First-principles data

Formula  Symmetry  Case  Method  Remark  Result
Lu0.875Sc0.125VO4  I41/amd  chemically disordered alloy  DFT-r2SCAN  -  energy of mixing 1.9 meV per atom; interaction parameter of mixing Ω_mix 0.106 eV per shared site; D_calc 6.00 g/cm³; deviation from Vegard's law, (V − V_Vegard)/V_Vegard 0.0 %
(1 0 0) Cu2BiYO2S2 surface  P4mm  top layer BiCuOS, then YCuOS, from the bulk band edges  DFT-r2SCAN  -  CBM depth below vacuum 3.48 eV
Li2In2SiSe6  Cc  In vacancy, site 4a at 0.34 0.07 0.01  r2SCAN+rVV10 with HSE06 band edges  further charges may be stable  unpaired-electron count n_unp at a net charge of +2 1; unpaired-electron count n_unp at a net charge of +1 0.00; unpaired-electron count n_unp at a net charge of -1 0.00; unpaired-electron count n_unp at a net charge of -3 0.00
BaPdS2O8  C2/m  H_i center  r2SCAN with HSE06 band edges  -  E(0/+) - E_VBM 2.02 eV; E_CBM - E(0/+) 1.30 eV; E(−/0) - E_VBM 3.17 eV; E_CBM - E(−/0) 0.16 eV
(10-11) RhLa3O6 surface  R-3  top layer a half-occupied layer of Rh, then 2 O, from the bulk band edges  DFT-r2SCAN  -  ionization energy 4.48 eV
TaZnO3F  P-1  Eu_Zn center  DFT-HSE06  -  E(+/2+) - E_VBM 0.07 eV; E_CBM - E(+/2+) 5.91 eV; E(0/+) - E_VBM 4.00 eV; E_CBM - E(0/+) 1.98 eV
ordered BeSn0.5Ge0.5P2  I-4  Sn_Ge center, in the growth that favours it most  r2SCAN with HSE06 band edges  -  E_f(q = 0, EF = E_VBM) 0.02 eV
(1 1 1) ordered InSb0.25As0.75 surface  P-43m  top layer a half-occupied layer of In, then SbAs3  r2SCAN+rVV10  -  work function φ 4.56 eV
Li2CaGeO4  I-42m  Li on Ca's site, in the growth that favours it most  r2SCAN with HSE06 band edges  further charges may be stable  E_f(q = +1, EF = E_VBM) 2.06 eV; E_f(q = 0, EF = E_VBM) 2.04 eV; E_f(q = -1, EF = E_VBM) 3.43 eV
Sc5Al  Cmmm  (001) surface, ending in 3 Sc over Sc2Al  DFT-r2SCAN  -  work function φ 3.38 eV
(0 0 1) AuPd2Ca5 surface  I4/mcm  top layer a half-occupied layer of Au, then 2 Ca  DFT-r2SCAN  -  work function φ 3.08 eV
(1 0 0) Rb2Cu(H2P2O7)2·2H2O surface  P-1  top layer H (out of HO), then O (out of HO) and Rb  DFT-r2SCAN  -  surface energy per unit area 0.22 J/m²
(1 -1 0) AgP15 surface  P-1  top layer AgP3, then 2 P  r2SCAN+rVV10  -  displacement of surface phosphorus atoms away from the middle of the slab 0.08 Å; displacement of surface silver atoms away from the middle of the slab -0.59 Å
La3Pd4Si4  Immm  (100) surface, ending in La3Pd4Si4 over La3Pd4Si4  DFT-r2SCAN  -  surface energy per unit area 1.38 J/m²
wurtzite-stannite CZGeS  Pmn21  paired Cu-on-Zn and Zn-on-Cu antisites, charge: 0  DFT-r2SCAN  -  ΔE for site exchange of a nearby atom pair 0.19 eV
ordered SrSe0.75S0.25  P4/mmm  Se_i center  r2SCAN+rVV10 with HSE06 band edges  -  unpaired-electron count n_unp at a net charge of +2 0.00; unpaired-electron count n_unp at a net charge of +1 1; unpaired-electron count n_unp at a net charge of 0 0.00; unpaired-electron count n_unp at a net charge of -2 0.00